First-principles data

crystal & case & method & remark & isotropic ⁵⁷Fe hyperfine coupling constant A$_{iso}$ [MHz] & axial component T of the ⁵⁷Fe hyperfine tensor (A∥ = a$_{iso}$ + 2T) [MHz] \\
\hline
wurtzite GaN & $\mathrm{As_{N}}$–$\mathrm{Fe_{Ga}}$ pair, charge 0, spin 5/2, about C3v symmetry, nucleus: Fe with 3 N at 1.95 Å and 1 As at 2.30 Å, part of the defect and with the most spin & DD-PBE0 on HSE06 geometries & transition-metal guests' couplings missed their lab check; the orbital term is left out, and may be large & -12.1 & -0.57 \\